DFT results

SrPt2AlGe (P4/nmm) | r2SCAN | occupation n_4p per Ge atom: 3.0 | normalized first moment of the occupied Ge 4p projected density of states about E_F: -3.80 eV
RuBrCl6 (C2/c) | r2SCAN+rVV10 | occupation n_4d per Ru atom: 6.1 | occupied Ru 4d band centre relative to the VBM: -3.59 eV | occupation n_4p per Br atom: 4.8 | occupied Br 4p band centre relative to the VBM: -1.88 eV | occupation n_3p per Cl atom: 5.2 | occupied Cl 3p band centre relative to the VBM: -2.18 eV
V12IrSn3 intermetallic (Pmmm) | r2SCAN | occupation n_5p per Sn atom: 3.2 | normalized first moment of the occupied Sn 5p projected density of states about E_F: -3.52 eV
Hf2Ru5B2As (P4/mbm) | r2SCAN | occupation n_5d per Hf atom: 2.8 | normalized first moment of the occupied Hf 5d projected density of states about E_F: -3.01 eV | occupation n_4d per Ru atom: 7.3 | normalized first moment of the occupied Ru 4d projected density of states about E_F: -2.88 eV | occupation n_2p per B atom: 2.4 | normalized first moment of the occupied B 2p projected density of states about E_F: -4.37 eV
PbLuCuSeS2 (Cmcm) | r2SCAN | occupation n_3d per Cu atom: 9.7 | occupied Cu 3d band centre relative to the VBM: -2.07 eV | occupation n_4p per Se atom: 4.7 | occupied Se 4p band centre relative to the VBM: -3.01 eV | occupation n_3p per S atom: 4.8 | occupied S 3p band centre relative to the VBM: -3.01 eV
C11H12F6 (P-1) | r2SCAN+rVV10 | occupation n_2p per C atom: 2.6 | occupied C 2p band centre relative to the VBM: -5.33 eV | occupation n_1s per H atom: 0.7 | occupied H 1s band centre relative to the VBM: -5.63 eV | occupation n_2p per F atom: 5.1 | occupied F 2p band centre relative to the VBM: -6.51 eV
defect pyrochlore AgSbO3 | r2SCAN | occupation n_4d per Ag atom: 9.9 | occupied Ag 4d band centre relative to the VBM: -1.49 eV | occupation n_5s per Sb atom: 0.6 | occupied Sb 5s band centre relative to the VBM: -8.86 eV | occupation n_5p per Sb atom: 1.1 | occupied Sb 5p band centre relative to the VBM: -5.38 eV
C14H12MnNO3 (P-1) | r2SCAN+rVV10 | occupation n_2p per C atom: 2.7 | occupied C 2p band centre relative to the VBM: -5.13 eV | occupation n_2p per O atom: 4.5 | occupied O 2p band centre relative to the VBM: -6.12 eV
neptunium beryllium aluminum silicide (Np2Be4AlSi3) (P-4m2) | r2SCAN | occupation n_6d per Np atom: 2.6 | normalized first moment of the occupied Np 6d projected density of states about E_F: -3.56 eV | occupation n_5f per Np atom: 4.2 | normalized first moment of the occupied Np 5f projected density of states about E_F: -0.97 eV | occupation n_3p per Al atom: 1.8 | normalized first moment of the occupied Al 3p projected density of states about E_F: -4.06 eV
lanthanum palladium tin germanide (LaPdSnGe) (Cmcm) | r2SCAN | occupation n_4p per Ge atom: 2.7 | normalized first moment of the occupied Ge 4p projected density of states about E_F: -3.11 eV
α-OsP4 | r2SCAN | occupation n_5d per Os atom: 7.2 | occupied Os 5d band centre relative to the VBM: -2.53 eV | occupation n_3p per P atom: 3.4 | occupied P 3p band centre relative to the VBM: -4.75 eV
CuNiGeS4 (Imma) | r2SCAN | occupation n_3d per Cu atom: 9.6 | normalized first moment of the occupied Cu 3d projected density of states about E_F: -2.55 eV | occupation n_3d per Ni atom: 8.5 | normalized first moment of the occupied Ni 3d projected density of states about E_F: -2.93 eV | occupation n_4s per Ge atom: 1.3 | normalized first moment of the occupied Ge 4s projected density of states about E_F: -9.98 eV
yttrium iridium copper germanide (Y2Ir3CuGe4) (P-4m2) | r2SCAN | occupation n_4s per Ge atom: 1.4 | normalized first moment of the occupied Ge 4s projected density of states about E_F: -9.56 eV | occupation n_4p per Ge atom: 2.9 | normalized first moment of the occupied Ge 4p projected density of states about E_F: -3.99 eV
copper chromium oxide (CuCrO3) (P-1) | r2SCAN+U | occupation n_3d per Cu atom: 9.2 | occupied Cu 3d band centre relative to the VBM: -3.87 eV | occupation n_3d per Cr atom: 4.0 | occupied Cr 3d band centre relative to the VBM: -3.61 eV | occupation n_2p per O atom: 4.9 | occupied O 2p band centre relative to the VBM: -4.00 eV
CsFeCl3·2H2O (Pcca) | r2SCAN+U | occupation n_5p per Cs atom: 6.0 | occupied Cs 5p band centre relative to the VBM: -7.42 eV | occupation n_3d per Fe atom: 6.2 | occupied Fe 3d band centre relative to the VBM: -3.35 eV | occupation n_2p per O atom: 5.0 | occupied O 2p band centre relative to the VBM: -5.64 eV
CeOAt (P4/nmm) | r2SCAN+rVV10 | occupation n_6p per At atom: 5.3 | occupied At 6p band centre relative to the VBM: -3.19 eV